Simulation summary

formula & symmetry & case & functional & remark & defect formation enthalpy ΔH$_{f}$ [eV] \\
\hline
WPtCu & No. 129 & neutral vacancy on the platinum sublattice, 54-atom cell, from the pure elements & DFT (PBEsol) & - & 2.88 \\
Sr$_{2}$LuWO$_{6}$ & No. 12 & neutral oxygen self-interstitial, 30-atom cell, from the pure elements & HSE06 hybrid DFT & doubtful: it includes the strain energy of another functional's geometry & -3.33 \\
Sc$_{3}$Ir$_{2}$NiSn$_{3}$ & No. 157 & neutral scandium-on-iridium antisite defect, 27-atom cell, from the pure elements & BEEF-vdW & doubtful: it includes the strain energy of another functional's geometry & 2.31 \\
Sc$_{8}$Si$_{3}$Te$_{4}$Se & No. 166 & neutral vacancy on the scandium sublattice (next to 1 Se, 2 Si and 3 Te), 32-atom cell, from the pure elements & GAM & doubtful: it includes the strain energy of another functional's geometry & 2.22 \\
In5AlAs6 & R3 & neutral As vacancy (site 3 of 4), 48-atom cell, from the pure elements & DFT (PBEsol) & doubtful & 2.09 \\
ordered Ta$_{0.25}$Nb$_{0.75}$Al$_{3}$ & No. 10 & neutral niobium-on-aluminum antisite defect (site 6 of 6), 32-atom cell, from the pure elements & r2SCAN meta-GGA & - & 1.32 \\
KMnCl$_{3}$ (potassium manganese chloride) & No. 11 & neutral manganese self-interstitial, 30-atom cell, from the pure elements & PET-OMat-S (machine-learned potential) & not the ground state & 2.58 \\
Pt$_{3}$S$_{2}$Se$_{2}$Te$_{2}$ & No. 12 & neutral selenium-on-tellurium antisite defect, 27-atom cell, from the pure elements & optB88-vdW & doubtful: it includes the strain energy of another functional's geometry & -0.35 \\
Al$_{7}$As$_{4}$Sb$_{3}$ & No. 44 & neutral aluminum-on-arsenic antisite defect (site 2 of 2), 28-atom cell, from the pure elements & DFT (PBEsol) & doubtful & 3.25 \\
Hf$_{2}$NbMn$_{8}$Al & No. 156 & neutral aluminum-on-hafnium antisite defect (next to 3 Al, 12 Mn and 1 Nb), 36-atom cell, from the pure elements & SevenNet-0 (machine-learned potential) & - & 0.47 \\
Zr$_{10}$AlSnSb$_{4}$ & No. 5 & neutral zirconium-on-antimony antisite defect, 32-atom cell, from the pure elements & DFT (PBEsol) & - & 2.85 \\
InAu$_{2}$Sb & No. 6 & neutral vacancy on the gold sublattice (next to 2 Au, 4 In and 2 Sb), 32-atom cell, from the pure elements & r²SCAN+SOC & doubtful: it includes the strain energy of another functional's geometry & 0.47 \\